Computed values

According to DFT (LDA), tetragonal spinel ZnV2O4 has a magnetic moment per atom of 0.0 μB per atom.

According to DFT-PBE, ordered Ta0.5Nb0.5C (R-3m) has an average DOS within approximately ±0.2 eV of the Fermi level of 0.334 states/eV per atom and a mean Fermi velocity ⟨v_F⟩ of 7.522 10⁵ m/s.

According to PBE0@PBE, silica (I41/amd) has a computed bandgap of 8.9 eV. Measurements on SiO2 (phase not stated) find a band gap of 8.95 eV.

According to DFT-r2SCAN, a sheet of PtZrTiS6 (remark: doubtful: it includes the strain energy of another functional's geometry) has a formation enthalpy of -1.2 eV atom⁻¹.

At the DFT-r2SCAN level, Ba2CaSn3O9 (Cmmm) shows a m_e* of 0.22 m0.

At the DFT-PBEsol level, Mg2TiSnO6 (R3) (-1.2% biaxial strain in the (10-10) plane) shows a m_e* of 0.80 m0.

At the rev-vdW-DF2 level, PbZnS2 (R-3m) (-4.5% biaxial strain in the (0001) plane) shows a relative change in the (0001) interplanar spacing of 4.734 %.

According to DFT (LDA), CdI2-type platinum diselenide has a wavenumber of the lowest-lying optical phonon at the Brillouin zone centre (negative if imaginary) of 164.8 cm-1.

At the DFT-HSE06 level, Ba2TiRuO6 (Fm-3m) shows a magnetic moment per atom of 0.2 μB per atom.

According to PET-OMAD-S (machine-learned potential), Sr2TiN2Br2 (I4/mmm) (+0.8% uniaxial strain along [001]) has a volume of 20 Å^3/atom.

According to DFT-PBEsol, FePdNi2 (P4/mmm) has a cell parameter a of 3.629 Å, a c-axis lattice parameter of 3.584 Å, a crystal density of 9.840 g/cm³ and a mean nearest-neighbour (NN) spacing of 2.550 Å.

At the DFT (LDA) level, ScCo3B2 (P6/mmm) (remark: doubtful: it includes the strain energy of another functional's geometry) shows a formation enthalpy of -0.6 eV atom⁻¹.

According to rigid-ion Morse (force field), ordered Sr0.5Ca0.5TiO3 (Cmcm) (+2% biaxial strain in the (001) plane) has a volume of 12 Å^3/atom.

At the WC level, ordered Hf0.5Ti0.5N (P4/mmm) (at 2.5 GPa) shows a computed bandgap of 0.0 eV.

According to MACE-MPA-0 (machine-learned potential), Al5ZnO8 (F-43m) (remark: without LO-TO splitting) has a highest Γ-point phonon frequency of 730 cm-1.

According to DFT-PBE, In3AlSb4 (R3m) (remark: doubtful: the gap is so narrow that the bands may be crossed or inverted) has a computed lowest direct band-gap energy E_dir of 0.032 eV.